amorphous indium gallium zinc oxide with an atomic ratio of In:Ga:Zn = 1:3:6, O atom (bonded to 1 In, 1 Ga and 2 Zn; to 1 Ga and 2 Zn without the defect; 3.28 Å from the defect) at an O vacancy with one H 2.5 Å away (charge -1; as H on metal; the missing O was bonded to 1 Ga and 2 Zn; the metals nearest to the vacant site are Zn at 1.3 Å, Ga at 1.7 Å, Ga at 2.8 Å, Zn at 2.9 Å and Zn at 3.4 Å) / r2SCAN (remark: such values missed their lab check; a learned potential made the glass; metals trap two of the electrons, and in HSE06 such forms are almost never as stable as charge +1) / C_Q(¹⁷O) 1.97 MHz / quadrupole asymmetry parameter η 0.81
non-crystalline Ga-Zn oxide of metal composition Ga:Zn = 1:2, O atom (bonded to 2 Ga and 1 Zn; 3.31 Å from the defect) at interstitial H (charge +1; as a hydroxyl; nearest metals Ga at 2.5 Å, Zn at 2.6 Å, Zn at 2.7 Å, Ga at 2.8 Å and Zn at 3.0 Å) / r2SCAN (remark: such values missed their lab check; a learned potential made the glass; includes a lasting rearrangement of the glass; the sign means little, as η is near 1) / C_Q(¹⁷O) -5.15 MHz / quadrupole asymmetry parameter η 0.99
amorphous indium gallium zinc oxide with an atomic ratio of In:Ga:Zn = 2:1:2, O atom (bonded to 3 In and 1 Zn; 3.40 Å from the defect) at interstitial H (charge -1; as a hydroxyl; nearest metals In at 2.6 Å, Zn at 2.6 Å, Zn at 2.6 Å, In at 2.7 Å and In at 2.8 Å) / LAK on r2SCAN geometries (remark: such values missed their lab check; a learned potential made the glass; it may ionize in a larger cell; metals trap two of the electrons, and in HSE06 such forms are almost never as stable as charge +1) / C_Q(¹⁷O) -3.32 MHz
amorphous indium gallium zinc oxide with an atomic ratio of In:Ga:Zn = 1:4:1, O atom (bonded to 1 In, 1 Ga and 1 Zn; 2.81 Å from the defect) at interstitial H (charge +1; as a hydroxyl; nearest metals Ga at 2.4 Å, Ga at 2.6 Å, In at 2.6 Å, Zn at 2.8 Å and In at 3.3 Å) / HSE06 on r2SCAN geometries (remark: such values missed their lab check; a learned potential made the glass; includes a lasting rearrangement of the glass) / C_Q(¹⁷O) 4.69 MHz
amorphous-phase In2O3, O atom (bonded to 3 In at 2.05 to 2.14 Å), defect-free quenched configuration #6 / r2SCAN with semicore states (remark: such values missed their lab check; a learned potential made the glass) / C_Q(¹⁷O) 4.12 MHz
amorphous In-Zn oxide (In:Zn = 1:1), O atom (bonded to 2 In and 2 Zn; 3.58 Å from the defect) at an O vacancy (charge +2; the missing O was bonded to 1 In and 3 Zn; nearest metals In at 1.9 Å, Zn at 2.2 Å, Zn at 2.6 Å, Zn at 3.0 Å and Zn at 3.3 Å) / LAK on r2SCAN geometries (remark: such values missed their lab check; a learned potential made the glass; includes a lasting rearrangement of the glass) / C_Q(¹⁷O) 2.84 MHz
non-crystalline Ga-Zn oxide of metal composition Ga:Zn = 1:5, O atom (bonded to 1 Ga and 3 Zn; 3.15 Å from the defect) at an O vacancy holding two H (charge +2; as one H on metal and a hydroxyl; the missing O was bonded to 1 Ga and 3 Zn; nearest metals Ga at 1.7 Å, Zn at 2.1 Å, Zn at 2.1 Å, Zn at 2.3 Å and Zn at 3.4 Å) / r2SCAN (remark: such values missed their lab check; a learned potential made the glass) / C_Q(¹⁷O) 3.02 MHz / quadrupole asymmetry parameter η 0.16
non-crystalline In-Zn oxide of metal composition In:Zn = 1:3, O atom (bonded to 1 In and 3 Zn; 3.90 Å from the defect) at an O vacancy holding two H (charge +2; as one H on metal and a hydroxyl; the missing O was bonded to 4 Zn; nearest metals Zn at 1.9 Å, Zn at 1.9 Å, Zn at 2.1 Å, Zn at 3.2 Å and Zn at 3.4 Å) / r2SCAN (remark: such values missed their lab check; a learned potential made the glass) / C_Q(¹⁷O) -1.73 MHz / quadrupole asymmetry parameter η 0.37
amorphous In-Ga oxide (In:Ga = 1:2), O atom (bonded to 1 In and 3 Ga; 2.70 Å from the defect) at an O vacancy holding one H (charge -1; as H on metal; the missing O was bonded to 3 Ga; nearest metals Ga at 1.9 Å, Ga at 2.2 Å, Ga at 2.5 Å, Ga at 2.5 Å and Ga at 2.9 Å) / LAK on r2SCAN geometries (remark: such values missed their lab check; a learned potential made the glass; metals trap two of the electrons, and in HSE06 such forms are almost never as stable as charge +1; includes a lasting rearrangement of the glass) / C_Q(¹⁷O) 3.56 MHz
amorphous In-Zn oxide (In:Zn = 1:5), O atom (bonded to 2 In and 2 Zn; 3.54 Å from the defect) at an O vacancy (charge +2; the missing O was bonded to 4 Zn; nearest metals Zn at 2.1 Å, Zn at 2.4 Å, Zn at 2.5 Å, Zn at 3.1 Å and Zn at 3.2 Å) / HSE06 on r2SCAN geometries (remark: such values missed their lab check; a learned potential made the glass; includes a lasting rearrangement of the glass; the sign means little, as η is near 1) / C_Q(¹⁷O) -1.98 MHz
amorphous In-Ga-Zn oxide (In:Ga:Zn = 2:3:1), O atom (bonded to 1 In, 2 Ga and 1 Zn; 3.61 Å from the defect) at interstitial H (charge -1; as a hydroxyl; nearest metals In at 2.3 Å, Ga at 2.5 Å, Ga at 2.6 Å, Ga at 2.7 Å and Zn at 3.0 Å) / HSE06 on r2SCAN geometries (remark: such values missed their lab check; a learned potential made the glass; metals trap two of the electrons, and in HSE06 such forms are almost never as stable as charge +1; includes a lasting rearrangement of the glass) / C_Q(¹⁷O) -2.64 MHz
non-crystalline In-Ga oxide of metal composition In:Ga = 1:1, O atom (bonded to 1 In and 2 Ga; 2.66 Å from the defect) at two interstitial H from a split H2 (charge 0; as one H on metal and a hydroxyl; the metals nearest to either H are In at 1.8 Å, Ga at 2.3 Å, In at 2.7 Å, In at 2.7 Å and In at 2.8 Å) / r2SCAN (remark: such values missed their lab check; a learned potential made the glass) / C_Q(¹⁷O) 5.92 MHz / quadrupole asymmetry parameter η 0.56
amorphous indium gallium zinc oxide with an atomic ratio of In:Ga:Zn = 5:1:3, O atom (bonded to 3 In and 1 Zn at 1.98 to 2.41 Å), defect-free quenched configuration #5 / LAK on r2SCAN geometries (remark: such values missed their lab check; a learned potential made the glass) / C_Q(¹⁷O) 2.31 MHz
non-crystalline Ga-Zn oxide of metal composition Ga:Zn = 5:1, O atom (bonded to 3 Ga; 2.77 Å from the defect) at an O vacancy holding one H (charge +1; as H on metal; the missing O was bonded to 3 Ga; nearest metals Ga at 1.9 Å, Ga at 2.0 Å, Ga at 2.3 Å, Ga at 3.4 Å and Ga at 3.4 Å) / HSE06 on r2SCAN geometries (remark: such values missed their lab check; a learned potential made the glass) / C_Q(¹⁷O) 5.31 MHz
amorphous indium gallium zinc oxide with an atomic ratio of In:Ga:Zn = 3:2:1, O atom (bonded to 4 In; 3.53 Å from the defect) at an O vacancy (charge 0; the missing O was bonded to 2 In and 1 Ga; nearest metals In at 1.7 Å, In at 1.9 Å, Ga at 2.6 Å, Ga at 3.1 Å and Ga at 3.4 Å) / r2SCAN (remark: such values missed their lab check; a learned potential made the glass) / C_Q(¹⁷O) 1.80 MHz / quadrupole asymmetry parameter η 0.62
non-crystalline In-Ga oxide of metal composition In:Ga = 3:1, O atom (bonded to 4 In; 2.72 Å from the defect) at an O vacancy with one H 3.2 Å away (charge -1; as H on metal; the missing O was bonded to 4 In; the metals nearest to the vacant site are In at 1.8 Å, In at 1.8 Å, In at 2.4 Å, In at 3.8 Å and In at 3.8 Å) / r2SCAN (remark: such values missed their lab check; a learned potential made the glass; metals trap two of the electrons, and in HSE06 such forms are almost never as stable as charge +1) / C_Q(¹⁷O) 0.76 MHz / quadrupole asymmetry parameter η 0.83
a-InGaZnO4 (low density, 5.24 g/cc), O atom (bonded to 4 In; 3.48 Å from the defect) at an O vacancy with one H 2.6 Å away (charge -1; as H on metal; the missing O was bonded to 2 In and 2 Zn; the metals nearest to the vacant site are In at 1.6 Å, In at 2.0 Å, Zn at 2.2 Å, Zn at 2.3 Å and Ga at 3.4 Å) / r2SCAN (remark: such values missed their lab check; a learned potential made the glass; metals trap two of the electrons, and in HSE06 such forms are almost never as stable as charge +1) / C_Q(¹⁷O) -2.54 MHz / quadrupole asymmetry parameter η 0.53
non-crystalline In-Zn oxide of metal composition In:Zn = 1:2, O atom (bonded to 1 In and 3 Zn; to 2 In and 2 Zn without the defect; 1.75 Å from the defect) at interstitial H (charge -1; as a hydroxyl; nearest metals Zn at 2.4 Å, Zn at 2.4 Å, In at 2.6 Å, In at 2.7 Å and Zn at 2.7 Å) / r2SCAN (remark: such values missed their lab check; a learned potential made the glass; it may ionize in a larger cell; metals trap two of the electrons, and in HSE06 such forms are almost never as stable as charge +1; includes a lasting rearrangement of the glass) / C_Q(¹⁷O) 1.22 MHz / quadrupole asymmetry parameter η 0.60
amorphous indium gallium zinc oxide with an atomic ratio of In:Ga:Zn = 1:2:1, O atom (neighbours In at 2.12 Å (which has 5 O), In at 2.18 Å (5 O), In at 2.19 Å (5 O), In at 2.23 Å (6 O); 2.71 Å from the defect) at an O vacancy (charge +2; the missing O was bonded to 2 In, 1 Ga and 1 Zn; nearest metals In at 2.3 Å, In at 2.5 Å, Ga at 2.5 Å, Zn at 2.5 Å and In at 3.3 Å) / LAK on r2SCAN geometries (remark: such values missed their lab check; a learned potential made the glass) / C_Q(¹⁷O) -1.36 MHz / quadrupole asymmetry parameter η 0.36
amorphous indium gallium zinc oxide with an atomic ratio of In:Ga:Zn = 1:1:4, O atom (bonded to 1 In and 3 Zn; 2.68 Å from the defect) at an O vacancy holding two H (charge 0; as two H on metals; the missing O was bonded to 1 In, 1 Ga and 2 Zn; nearest metals Ga at 1.8 Å, Zn at 2.1 Å, In at 2.4 Å, Zn at 2.6 Å and Ga at 3.3 Å) / LAK on r2SCAN geometries (remark: such values missed their lab check; a learned potential made the glass) / C_Q(¹⁷O) -1.59 MHz
amorphous In-Zn oxide (In:Zn = 2:1), O atom (bonded to 3 In and 1 Zn; 3.78 Å from the defect) at an O vacancy holding two H (charge +2; as one H on metal and a hydroxyl; the missing O was bonded to 4 In; nearest metals In at 2.1 Å, In at 2.3 Å, In at 2.3 Å, In at 2.7 Å and Zn at 3.7 Å) / HSE06 on r2SCAN geometries (remark: such values missed their lab check; a learned potential made the glass) / C_Q(¹⁷O) 2.26 MHz
non-crystalline In-Zn oxide of metal composition In:Zn = 5:1, O atom (bonded to 4 In; 3.40 Å from the defect) at interstitial H (charge -1; as H on metal; nearest metals In at 1.7 Å, In at 2.5 Å, In at 3.1 Å, In at 3.3 Å and In at 3.4 Å) / r2SCAN (remark: such values missed their lab check; a learned potential made the glass; usually not the lowest form at this charge; includes a lasting rearrangement of the glass) / C_Q(¹⁷O) 2.80 MHz / quadrupole asymmetry parameter η 0.30
non-crystalline Ga-Zn oxide of metal composition Ga:Zn = 1:1, O atom (bonded to 1 Ga and 2 Zn; 3.37 Å from the defect) at an O vacancy holding one H (charge +1; as H on metal; the missing O was bonded to 2 Ga and 1 Zn; nearest metals Ga at 1.8 Å, Zn at 2.0 Å, Ga at 2.8 Å, Ga at 3.5 Å and Ga at 3.6 Å) / HSE06 on r2SCAN geometries (remark: such values missed their lab check; a learned potential made the glass) / C_Q(¹⁷O) -5.03 MHz
amorphous In-Ga-Zn oxide (In:Ga:Zn = 3:1:1), O atom (bonded to 3 In and 1 Zn; 2.89 Å from the defect) at an O vacancy holding two H (charge +2; as one H on metal and a hydroxyl; the missing O was bonded to 2 In and 1 Ga; nearest metals Ga at 1.7 Å, In at 2.3 Å, In at 2.9 Å, In at 3.3 Å and Zn at 3.4 Å) / LAK on r2SCAN geometries (remark: such values missed their lab check; a learned potential made the glass; includes a lasting rearrangement of the glass) / C_Q(¹⁷O) 2.95 MHz
non-crystalline In-Ga oxide of metal composition In:Ga = 2:1, O atom (neighbours Ga at 1.86 Å (which has 3 O), In at 2.06 Å (5 O), In at 2.11 Å (5 O); 2.39 Å from the defect) at an O vacancy (charge 0; the missing O was bonded to 2 In and 1 Ga; nearest metals Ga at 1.6 Å, In at 1.9 Å, In at 2.6 Å, Ga at 3.1 Å and In at 3.6 Å) / r2SCAN (remark: such values missed their lab check; a learned potential made the glass) / C_Q(¹⁷O) 6.31 MHz / quadrupole asymmetry parameter η 0.44
amorphous indium gallium zinc oxide with an atomic ratio of In:Ga:Zn = 2:1:3, O atom (bonded to 1 In, 1 Ga and 1 Zn; 3.76 Å from the defect) at interstitial H (charge +1; as a hydroxyl; nearest metals Zn at 2.4 Å, In at 2.7 Å, In at 2.7 Å, Zn at 2.9 Å and Zn at 3.0 Å) / LAK on r2SCAN geometries (remark: such values missed their lab check; a learned potential made the glass) / C_Q(¹⁷O) 4.86 MHz
amorphous indium gallium zinc oxide with an atomic ratio of In:Ga:Zn = 2:1:1, O atom (bonded to 1 In, 1 Ga and 2 Zn; 3.37 Å from the defect) at an O vacancy holding one H (charge -1; as H on metal; the missing O was bonded to 1 In, 1 Ga and 1 Zn; nearest metals Zn at 1.5 Å, Ga at 1.8 Å, In at 2.0 Å, Ga at 2.7 Å and Zn at 3.5 Å) / LAK on r2SCAN geometries (remark: such values missed their lab check; a learned potential made the glass; the structure isn't a minimum in HSE06; it may ionize in a larger cell; metals trap two of the electrons, and in HSE06 such forms are almost never as stable as charge +1) / C_Q(¹⁷O) -2.40 MHz
amorphous In-Ga oxide (In:Ga = 1:5), O atom (bonded to 1 In and 2 Ga at 1.82 to 2.09 Å), defect-free, quenched sample 6 / r2SCAN with semicore states (remark: such values missed their lab check; a learned potential made the glass) / C_Q(¹⁷O) 6.01 MHz
amorphous indium gallium zinc oxide with an atomic ratio of In:Ga:Zn = 3:1:2, O atom (bonded to 1 In, 1 Ga and 1 Zn; 2.86 Å from the defect) at an O vacancy (charge +2; the missing O was bonded to 1 In, 2 Ga and 1 Zn; nearest metals Zn at 2.2 Å, Ga at 2.3 Å, Ga at 2.4 Å, In at 2.5 Å and Zn at 3.4 Å) / LAK on r2SCAN geometries (remark: such values missed their lab check; a learned potential made the glass) / C_Q(¹⁷O) 4.68 MHz
amorphous Ga-Zn oxide (Ga:Zn = 2:1), O atom (bonded to 3 Ga; 3.79 Å from the defect) at an O vacancy with one H 3.5 Å away (charge -1; as H on metal; the missing O was bonded to 2 Ga and 1 Zn; the metals nearest to the vacant site are Ga at 1.3 Å, Ga at 1.8 Å, Zn at 2.1 Å, Ga at 3.2 Å and Ga at 3.5 Å) / r2SCAN (remark: such values missed their lab check; a learned potential made the glass; metals trap two of the electrons) / C_Q(¹⁷O) 5.23 MHz / quadrupole asymmetry parameter η 0.23
amorphous indium gallium zinc oxide with an atomic ratio of In:Ga:Zn = 4:1:1, O atom (bonded to 1 In, 1 Ga and 1 Zn; to 2 In, 1 Ga and 1 Zn without the defect; 2.71 Å from the defect) at interstitial H (charge -1; as a hydroxyl; nearest metals Ga at 2.5 Å, Ga at 2.5 Å, In at 2.6 Å, In at 2.7 Å and In at 2.8 Å) / HSE06 on r2SCAN geometries (remark: such values missed their lab check; a learned potential made the glass; the structure isn't a minimum in HSE06; metals trap two of the electrons, and in HSE06 such forms are almost never as stable as charge +1) / C_Q(¹⁷O) 3.78 MHz